Calculations on Hg2Nb2O7 pyrochlore with r2SCAN+rVV10 yield a shear modulus of 76 GPa and a Young's modulus of 199 GPa.
With DFT (r2SCAN), we obtain for niobium sulfide (Nb3S5) in P1 a calculated band gap of 0.0 eV.
With r2SCAN+U, we obtain for titanium vanadium oxide (Ti15VO24) in P1 a density of 4.44 g/cm³ and an energy above competing phases of 9 meV/atom.
Calculations on HoNiIr in Imma with DFT (r2SCAN) (remark: 4f moments left out) yield a net magnetic moment of 0.0 μB/atom.